Computed values

the gas-phase abstraction GeH4 + CH3 → GeH3 + CH4
functional: ωB97M-V//ωB97X-D3(BJ)
heat of reaction ΔH at 298 K: -84.0 kJ/mol
Gibbs free energy of reaction at 100 °C and 1 bar: -85.2 kJ/mol
Gibbs free energy of reaction at 200 °C and 1 bar: -85.3 kJ/mol
Gibbs free energy of reaction at 300 °C and 1 bar: -85.1 kJ/mol
Gibbs free energy of reaction at 400 °C and 1 bar: -84.8 kJ/mol

ligand-exchange pathway from AlH(CH₃)₂ + SiCl₄ to AlH(CH₃)Cl + SiCl₃CH₃ in the gas phase
functional: PBE0-D3(BJ)//ωB97X-D3(BJ)
remark: not checked against measurements
heat of reaction ΔH at 298 K: -100.0 kJ/mol